Task: estimate the HSE result for lead zinc sulfide (Pb<sub>4</sub>ZnS<sub>5</sub>) (space group R-3m).
Answer: computed minimum vertical band gap 0.893 eV